We ran GGA-PBEsol on OsSbS (P21/c) and found that its shortest distance from Os to its first shell of neighbours is 2.329 Å and its longest distance from Os to its first shell of neighbours is 2.810 Å.

When Ba2CaOsO6 (Fm-3m) (+0.75% biaxial strain in the (111) plane) is calculated with GGA-PBEsol (remark: doubtful), the shortest distance from Os to its first shell of neighbours is 1.928 Å and the longest distance from Os to its first shell of neighbours is 1.928 Å.